DFT results

crystal  system  method  remark  activation energy relative to the molecule's lowest-energy state next to the bond [eV]
amorphous HfSiO4  reaction Si-O + H2O → Si-OH + H-O of one molecule with one Si-O bond, at the bond with the lowest transition state found  PBE0-D3(BJ) on r2SCAN+rVV10 geometries  barely checked against measurements; a learned potential made the glass; probably about 0.2 eV too low, to judge by coupled cluster on molecules; the search is unsure in glasses with a metal; the attacked bond doesn't fully break; includes the molecule's move from another atom, where it may react more easily  1.34
amorphous organosilicate dielectric (SiCOH) averaging 0.33 methyl groups per silicon atom (simulated as Si30C10O55H30)  reaction Si-CH3 + H2 → Si-H + CH4 of one molecule with one Si-CH3 bond, for the bond that gave the lowest TS in the search  r2SCAN+rVV10  barely checked against measurements; the glass is a bond-switching model; probably about 0.2 eV too low, to judge by coupled cluster on molecules  2.54